{"compound": "wurtzite aluminum nitride", "system": "Al-site Si adjacent to N-site S, charge +1, spin 1/2, about Cs symmetry, nucleus: N with 1 Si at 1.77 Å and 3 Al at 1.91 to 1.94 Å, 1.77 Å from the atom with the most spin, mean of 2 alike", "method": "r²SCAN on HSE06 geometries", "e²Qq/h (¹⁴N) [MHz]": 0.94, "∫(ρ↑ − ρ↓) dV over the atom's Voronoi cell [electrons]": 0.076}
{"compound": "β-Si3N4", "space_group": "P63/m", "system": "Tc on Si's site, charge +1, spin 1, about Cs symmetry, nucleus: N with 2 Si at 1.76 Å and 1 Tc at 1.92 Å, 1.92 Å from the atom with the most spin", "method": "r²SCAN on HSE06 geometries", "e²Qq/h (¹⁴N) [MHz]": -1.48, "∫(ρ↑ − ρ↓) dV over the atom's Voronoi cell [electrons]": 0.147}
{"compound": "wurtzite GaN", "space_group": "P63mc", "system": "Zn on Ga's site next to Zn on Ga's site, charge -1, spin 1/2, about Cs symmetry, nucleus: N with 3 Ga at 1.92 to 1.93 Å and 1 Zn at 2.02 Å, 3.21 Å from the atom with the most spin, mean of 2 alike", "method": "HSE06", "remark": "the sign means little, as η is near 1", "e²Qq/h (¹⁴N) [MHz]": 0.48, "EFG asymmetry parameter η": 0.91}